{"compound": "gaseous CdBr2 in the saturated vapor over solid CdBr2", "system": "layered solid with P63mc symmetry and 2 formula units per primitive unit cell", "method": "r²SCAN+rVV10//rev-vdW-DF2", "remark": "the same calculation in rev-vdW-DF2 missed its lab check on differences between like compounds; melting and decomposition are ignored", "mol. frac. at temp. where VP is 1 Torr": 0.99}